a Si dangling bond (backed by three Si) with added H near the interface of HfO2/SiO2 on Si(001) (0.6 Å below the upper SiO2/Si(001) interface (interface 1), in the Si) was studied in HSE06 (remark: one site in one model; a lower structure may be missing; this method missed its lab check), where its binding energy (positive if bound) relative to interstitial H 6.5 Å into the Si (Fermi level at the VBM of Si) equals 2.02 eV, its binding energy (positive if bound) relative to interstitial H 6.5 Å into the Si (Fermi level at mid-gap of Si) equals 2.58 eV and its binding energy (positive if bound) relative to interstitial H 6.5 Å into the Si (Fermi level at the CBM of Si) equals 2.16 eV.